First-principles data

rhombohedral HfO2 (111) slab model (space group R3, No. 146, 5 cation layers, no substrate), indexed on a 5.1 × 5.1 × 5.1 Å cell, with 4 H2O taken up on each face per 44 Å² cell, faces named by its polarization as cut
functional: LDA on r2SCAN+rVV10 geometries
remark: the same calculation in r2SCAN+rVV10 missed its lab check; the film left that phase as it relaxed, and what it became depends on the search; rough, as the bare film leaves this phase
energy change from the bare film (per H2O taken up, negative if favorable): -1.437 eV

gaseous ZnEtF, name: ethylfluorozinc
functional: PBE0-D3(BJ)//ωB97X-D3(BJ)
remark: not checked against measurements
adiabatic ionization energy: 9.69 eV

H/4H-SiC(0001) (one H on every first-layer Si), tetrakis(dimethylamido)hafnium adsorbed, 0.98 nm² cell, gas at 10 Pa
functional: transition-state theory on ωB97M-V//r2SCAN+rVV10
remark: not checked against measurements; on the hexagonally stacked one of this polytype's two terraces
log10 of the equilibrium fractional coverage by the intact molecule, ignoring reactions (250 °C): -8.8

a-InGaZnO4 (cooling rate 3 K/ps), O atom (bonded to 1 In, 1 Ga and 1 Zn; 3.10 Å from the defect) at an O vacancy holding one H (charge -1; as H on metal; the missing O was bonded to 2 In and 1 Zn; nearest metals In at 1.8 Å, In at 1.8 Å, Zn at 2.0 Å, Ga at 3.0 Å and Ga at 3.4 Å)
functional: DFT (r2SCAN)
remark: such values missed their lab check; a learned potential made the glass; metals trap two of the electrons, and in HSE06 such forms are almost never as stable as charge +1
quadrupole coupling C_Q of ¹⁷O: 4.06 MHz
field-gradient asymmetry η: 0.73

electron-induced dipolar dissociation of gaseous CFI into F⁻ and CI⁺
functional: r2SCAN-D4//ωB97X-D3(BJ)
remark: not checked against measurements
thermochemical threshold energy at 0 K: 10.39 eV

gaseous SnMe3(NiPr2)
functional: PBE0-D3(BJ)
Sn-C distance (centre to ligand): 2.153 Å
Sn-N distance (centre to ligand): 2.041 Å
intrinsic atomic orbital charge on the central Sn: 1.25 e
Bader charge on the central Sn: 1.75 e

a Si dangling bond (backed by three O) near the interface of SiO2 on Si(001) (model 2), 2.6 Å into the amorphous SiO2 from interface 1, total charge 0, reaction: Si• + H2O → Si-OH + H
functional: r2SCAN+rVV10
remark: one path at one site in one model; not checked against measurements
energy of the initial state relative to the neutral dangling bond alone and H2O in the gas: -0.47 eV
energy of the transition state relative to the neutral dangling bond alone and H2O in the gas: 0.52 eV
energy of the final state relative to the neutral dangling bond alone and H2O in the gas: -0.87 eV

the reaction SiH3OC(CH3)(CHC(CH3)(O))* → SiH2OC(CH3)(CHC(CH3)(O))* + H* on Si-terminated IrSi(011) (axes b < a < c)
functional: optB88-vdW//rev-vdW-DF2
remark: not checked against measurements; a lower, chelated state may have been missed
reaction energy (each species adsorbed separately): -1.97 eV

gas-phase reaction Al(N(CH3)2)Cl2 → Al(N(CH3)2)Cl + Cl
functional: CCSD(T)//PBE0-D3(BJ)
remark: not checked against measurements
reaction enthalpy at 298 K: 492.0 kJ/mol

O dangling bond (backed by one Al) with F in place of the O near the interface of amorphous Al2O3 on monolayer MoS2, 0.3 Å into the amorphous Al2O3 from interface 2
functional: r2SCAN+rVV10
remark: one site in one model; includes a wider rearrangement of the stack; not checked against measurements
passivation reaction energy (negative if exothermic) exchanging atoms with F2 molecules and O2 molecules (Fermi level at mid-gap of monolayer MoS2): -2.95 eV

clean Ru(0001), reaction Hf(NMe2)4 → C8H23HfN4* + H* (by C-H scission; Hf(NMe2)4 = tetrakis(dimethylamido)hafnium) at a full inhibitor layer of butanethiol (bound by BuSH → C4H9S* + ½ H2; 5.7 per nm²), less one molecule per cell,, 1.57 nm² cell, gas at 10 Pa
functional: transition-state theory on optB88-vdW//r2SCAN+rVV10
remark: not checked against measurements; a product has no bond to the surface, and might desorb; an unconfirmed saddle; assumes that the H is carried off; with estimated vibrations
log10 of the net rate per site in s⁻¹, ignoring competing reactions (150 °C): -21.9
log10 of the net rate per site in s⁻¹, ignoring competing reactions (250 °C): -19.0
log10 of the net rate per site in s⁻¹, ignoring competing reactions (350 °C): -17.0

clean Si(001) 2×1, reaction GeH4(g) → GeH3* + H* (dissociative adsorption; GeH3 goes to the Ge atom and H to the Si atom) at the two atoms of one dimer (bare Si and bare Ge), 2.36 nm² cell
functional: transition-state theory on HSE06-D3(BJ)//r2SCAN+rVV10
remark: r2SCAN+rVV10 missed its lab check on barriers
log10 of the rate of crossing the barrier in s⁻¹ (from the gas at 1 Torr, per free site, 400 °C): 3.4
log10 of the rate of crossing the barrier in s⁻¹ (from the gas at 1 Torr, per free site, 600 °C): 3.3
log10 of the rate of crossing the barrier in s⁻¹ (from the gas at 1 Torr, per free site, 800 °C): 3.4
log10 of the rate of crossing the barrier in s⁻¹ (from the gas at 1 Torr, per free site, 1000 °C): 3.4
log10 of the rate constant of crossing the barrier in s⁻¹ (from the adsorbed state, 400 °C): 8.7
log10 of the rate constant of crossing the barrier in s⁻¹ (from the adsorbed state, 600 °C): 9.6

*HCOOH → *HCOO + *H on CO*-precovered Rh(111), 9.9 CO* nm⁻², 1.01 nm² cell
functional: rev-vdW-DF2
remark: this method missed its lab check on clean surfaces' barriers; the barrier may be too high, as the path starts above the reactants' lowest state; the clean surface's value is doubtful
energy of the transition state less that on the clean surface, both relative to the gas: 0.43 eV

SiN(C(CH3)(NCH3))(CH3) adsorbed on Sc/Si-terminated ScSi(010) (axes c < a < b)
functional: r2SCAN+rVV10//rev-vdW-DF2
remark: the same calculation in rev-vdW-DF2 missed its lab check; the program warned about an electronic state
formation energy (against CH4(g), NH3(g), SiH4(g) and H2(g)): 3.09 eV

amorphous In-Ga-Zn oxide (In:Ga:Zn = 1:1:2), Zn atom (bonded to 4 O at 1.93 to 2.07 Å), defect-free, quenched sample 1
functional: DFT (r2SCAN)
remark: such values missed their lab check; a learned potential made the glass
quadrupole coupling C_Q of ⁶⁷Zn: 26.5 MHz
field-gradient asymmetry η: 0.86

lanthanum- and germanium-doped Pca2_1 ZrO2 with the two dopants on 6.25% and 3.12% of the cation sites respectively and 1.56% of the O sites vacant for charge compensation, stress-free, one quasi-random Zr29La2GeO63 cell, uniform polarization reversal with the polar and spacer layers swapping roles
functional: r2SCAN+rVV10
remark: this method missed its lab check; includes an atom's hop to another site; real films switch at far lower fields
intrinsic coercive field from the path's steepest slope (forward): 13.4 MV/cm
intrinsic coercive field from the path's steepest slope (backward): 6.6 MV/cm

hydroxylated wurtzite ZnO(0001), with 5.6 bridging OH per nm², after adsorbing 3.7 HF per nm², removal of one surface atom as ZnF2(g), 1.08 nm² cell
functional: HSE06//r2SCAN+rVV10
remark: not checked against measurements; a rebuilt layer, which a real surface needn't reach; an upper bound; the polar slab has an unscreened field
removal energy (at the easiest site found, with any ligands taken from the surface): 3.88 eV

amorphous oxide of In and Zn in the atomic ratio 1:5, O atom (bonded to 4 Zn; 3.89 Å from the defect) at interstitial H (charge -1; as H on metal; nearest metals Zn at 1.6 Å, Zn at 1.7 Å, Zn at 2.7 Å, Zn at 2.7 Å and Zn at 2.8 Å)
functional: HSE06 on r2SCAN geometries
remark: such values missed their lab check; a learned potential made the glass; usually not the lowest form at this charge
quadrupole coupling C_Q of ¹⁷O: 2.72 MHz

ligand exchange reaction [Ni(NH3)2(H2O)4]²⁺ + NH3 → [Ni(NH3)3(H2O)3]²⁺ + H2O in water
functional: ωB97M-V/C-PCM//B3LYP-D4 with no outer waters
remark: the same calculation in ωB97M-V/SMD missed its lab check
log10 of the binding constant at 25 °C: 4.0

bare Mo(110), ordered monolayer of the phosphonic acid C4H11O3P (R-PO(OH)2 → RPO3* + H2, R = butyl), 4.09 molecules per nm², 2 per cell
functional: r2SCAN+rVV10 on rev-vdW-DF2 geometries
remark: not checked against measurements
reaction energy per molecule (from the uncoated surface and the gas, negative if favourable): -3.70 eV
work function of the uncoated surface: 4.77 eV

CuCl + CH3 → Cu + CH3Cl abstraction channel in the gas phase
functional: transition-state theory with Eckart tunneling on PBE0-D3(BJ)//ωB97X-D3(BJ)
remark: not checked against measurements; the pair may be trapped as a complex
log10 of the rate constant in cm³ molecule⁻¹ s⁻¹ (100 °C, high-pressure limit): -16.4
log10 of the rate constant in cm³ molecule⁻¹ s⁻¹ (200 °C, high-pressure limit): -15.7
log10 of the rate constant in cm³ molecule⁻¹ s⁻¹ (300 °C, high-pressure limit): -15.1
log10 of the rate constant in cm³ molecule⁻¹ s⁻¹ (400 °C, high-pressure limit): -14.8

bixbyite In2O3 [Ia-3], Mn on In's site, on the 24d site with 6 O neighbours at a mean 2.19 Å
functional: hybrid DFT (HSE06)
remark: a lower state may be missing; a further charge may be stable; this method missed its lab check
lowest stable charge: 0.00 e

gaseous NHF2⁻, doublet, in loosely held pieces, anion of: difluoroamine
functional: ωB97X-D3(BJ)
Hirshfeld charge on the N atom: -0.23 e
Hirshfeld charge on the H atom: 0.04 e
least positive Hirshfeld charge on one F atom: -0.65 e
most positive Hirshfeld charge on one F atom: -0.15 e
Hirshfeld spin population on the N atom: 0.85
Hirshfeld spin population on the H atom: 0.03

2H-MoS2 [P63/mmc], Cl on S's site next to interstitial H, 2H polytype, at the measured lattice, charge 0, atom: Cl with 2 Mo at 2.53 Å and 6 S at 2.85 to 3.26 Å, part of the defect
functional: DFT (r2SCAN)
Bader charge of Cl (ground state): -0.48 e

cubic cobalt silicide CoSi2 [Fm-3m, no. 225], fluorite-type structure, under a constant hydrostatic pressure of 4 GPa, in tension along [111], other stresses relaxed, stress and strain counted from the hydrostatic state
functional: DFT (PBEsol)
true tensile stress (at 12.5% tensile strain): 18.0 GPa
true tensile stress (at 15% tensile strain): 22.7 GPa
true tensile stress (at 17.5% tensile strain): 26.7 GPa
true tensile stress (at 20% tensile strain): 30.2 GPa
true tensile stress (at 22.5% tensile strain): 32.9 GPa

rutile TiO2 with 4 interstitial H and 1 Ti vacancy in 8 formula units, lowest arrangement found, stress-free, space group P1, the ideal rutile cell's axes a ≤ b
functional: r2SCAN+rVV10
remark: this method missed its lab check; undoped rutile TiO2 comes out much too soft
soft-mode frequency along a: 84 cm-1
soft-mode frequency along b: 84 cm-1
soft-mode frequency along c: 137 cm-1
soft-mode share of the ionic permittivity along a: 0.24
soft-mode share of the ionic permittivity along b: 0.42
soft-mode share of the ionic permittivity along c: 0.15

the gas-phase reaction HfCp2(NMe2)2 → HfCp2H(NMe2) + MeN=CH2
functional: CCSD(T)//PBE0-D3(BJ)
remark: not checked against measurements
reaction enthalpy at 298 K: 152.8 kJ/mol

HfZrO4 [Pc], F on O's site next to interstitial H, polar orthorhombic phase, Hf and Zr in alternate (001) planes, charge +1, spin 1/2, on the O site with 1 Hf and 2 Zr at a mean 2.11 Å, about C1 symmetry, nucleus: O with 2 Hf at 2.14 to 2.18 Å and 2 Zr at 2.14 to 2.18 Å, 2.18 Å from the atom with the most spin
functional: hybrid DFT (HSE06)
remark: this charge is never the stable one
principal ¹⁷O hyperfine value (smallest in size): 2.98 MHz
principal ¹⁷O hyperfine value (middle in size): 4.31 MHz
principal ¹⁷O hyperfine value (largest in size): -16.6 MHz
core-polarization part of the isotropic ¹⁷O hyperfine coupling: 3.90 MHz

Ti-substituted Pca2₁ HfO2, 6.25% of cation sites, clamped to the polar phase's (001) plane at +3% biaxial strain, in its own lowest orientation, one quasi-random Hf30Ti2O64 cell
functional: r2SCAN+rVV10
mean Bader charge of Ti: 2.36 e
mean Bader charge of Hf: 2.73 e
mean Bader charge of O: -1.36 e

the gas-phase reaction Ru(EtCp)(dmpd) + Si(OH)4 → Ru(OSi(OH)3)(dmpd) + EtCpH, second reactant: a molecular model of a silanol, in a model with no Si-H; surface modeled: silica; EtCpH: 1-ethylcyclopentadiene, dmpd: 2,4-dimethylpentadienyl
functional: PBE0-D3(BJ)//ωB97X-D3(BJ)
remark: not checked against measurements; the saddle lies below the separated products; part of the path wasn't followed, so the barrier may be higher
activation enthalpy at 298 K (from separated reactants, singlet path): 137.1 kJ/mol

the 180° domain wall on (11-20) in R3c LiNb0.864Ta0.136O3, the Y wall, one random arrangement of 220 sites
functional: PBEsol on r2SCAN+rVV10 geometries
remark: not checked against measurements
wall energy: 131 mJ/m²
mean barrier for the wall to move one step, held flat: 30 mJ/m²

intermediate local minimum on the potential energy surface for the gas-phase addition MoO2Cl2 + BH3 → MoH(O)(BH2O)Cl2, singlet, with both the old and the new bonds
functional: PBE0-D3(BJ)//ωB97X-D3(BJ)
remark: not checked against measurements
enthalpy at 298 K relative to the separated reactants: -92.5 kJ/mol